Calculated properties

1. amorphous InGaZnO4 of low density (4.75 g/cm³), O atom (neighbours Ga at 1.84 Å (which has 3 O), In at 2.14 Å (5 O), In at 2.17 Å (5 O); 2.83 Å from the defect) at interstitial H (charge -1; as H on metal; nearest metals Ga at 1.6 Å, Zn at 2.1 Å, Ga at 3.2 Å, Zn at 3.4 Å and In at 3.7 Å): r²SCAN (remark: not checked against measurements; a learned potential made the glass; usually not the lowest form at this charge; without the cell's charged background, about 0.2 eV higher per unit of positive charge; with the core hole its sign may differ) initial-state O 1s core-level binding energy shift relative to the O average in the defect-free film -0.75 eV, initial-state ΔBE(O 1s) vs. the same atom without the defect -0.33 eV
2. amorphous Si3N4 surface bearing 4.3 fluorine atoms and 4.3 NH groups per square nanometer, etch step (*N)2SiF2 + HF(g) + HF(g) → (*N)SiF3 + *NH + HF(g) (HF breaking the Si-N back bond, with a second HF as the proton's relay; once the site has reacted with 1 HF), Si site with initial bond lengths Si-F 1.58, 1.58 Å and Si-N 1.72, 1.74 Å, breaking the 1.72 Å bond, 1.16 nm² cell: RPBE//r2SCAN+rVV10 (remark: r2SCAN+rVV10 missed its lab check on barriers; its edge-sharing tetrahedra may be unusually reactive; one patch of a glass that a learned potential made; one site of one small amorphous model; the saddle covers only part of the step; the surface is metastable, as it has a lower form) Ea (from the adsorbed state) 0.86 eV, E(TS) − E(separated reactants) 0.49 eV, Ea,rev (from adsorbed products) 1.56 eV
3. gas-phase dissociation SiH(OMe)⁻ → Si(OMe)⁻ + H: ωB97M-V//ωB97X-D3(BJ) (remark: not checked against measurements) reaction energy for dissociation at 0 K 3.13 eV
4. Si adatom on Si-terminated fluorite CoSi2(311), non-reconstructed surface, lowest-γ termination: r2SCAN + transition-state theory with r2SCAN vibrations (remark: this method missed its lab check on pure metals' adatoms; the vibrations may not be converged with the k-points; this ideal face wouldn't be stable in equilibrium) log10 of the surface-defect hopping diffusivity in cm²/s at 300 °C, transverse to [0-11] -9.2